ordered In<sub>0.5</sub>Al<sub>0.5</sub>F<sub>2</sub> in C2/c; HSE06 hybrid DFT; computed band gap 3.20 eV
Fr2GeCl4 in I4/mmm; HSE06 hybrid DFT; computed band gap 2.20 eV